TiTaN2 (#141), Na_{i} migration, atomically ordered alloy
functional: DFT (r2SCAN)
Bader charge of Na (at the transition state): 0.76 e
magnetic moment of Na (at the transition state): 0 μB
relaxation volume (at the transition state): 20.7 Å³
shortest Na-N distance (at the transition state): 1.95 Å
shortest Na-Ti distance (at the transition state): 2.06 Å

VN (#187), Na_{i}
functional: DFT (r2SCAN)
remark: a structure wasn't relaxed in its final electronic state
Bader charge of Na: 0.77 e
magnetic moment of Na: 0.04 μB
relaxation volume: 14.5 Å³
shortest Na-V distance: 1.95 Å
shortest Na-N distance: 2.11 Å

MoN (#62), Na_{i} migration, setting with b shortest and a longest
functional: DFT (r2SCAN)
Bader charge of Na (at the transition state): 0.75 e
magnetic moment of Na (at the transition state): 0 μB
relaxation volume (at the transition state): 19.1 Å³
shortest Na-N distance (at the transition state): 1.95 Å
shortest Na-Mo distance (at the transition state): 2.14 Å

HfC (Fm-3m), Na migration by the interstitial mechanism
functional: DFT (r2SCAN)
Bader charge of Na (at the transition state): 0.70 e
magnetic moment of Na (at the transition state): 0 μB
relaxation volume (at the transition state): 19.3 Å³
shortest Na-C distance (at the transition state): 1.99 Å
shortest Na-Hf distance (at the transition state): 2.13 Å

an extra Na atom in amorphous ZrB2, relaxed from the largest voids, mean over sites
functional: DFT (r2SCAN)
remark: a learned potential made the glass
Bader charge of Na (at the easiest hop's saddle): 0.72 e
Bader volume of Na (at the easiest hop's saddle): 7.1 Å³
magnetic moment of Na (at the easiest hop's saddle): 0 μB
distance from Na to its nearest atom (at the easiest hop's saddle): 2.29 Å

Ag (#225), vacancy-mediated sodium diffusion, on the Ag sublattice, in a pair with one Ag vacancy
functional: DFT (r2SCAN)
Bader charge of Na (at the transition state): 0.78 e
magnetic moment of Na (at the transition state): 0 μB
relaxation volume (at the transition state): 1.9 Å³
shortest Na-Ag distance (at the transition state): 2.86 Å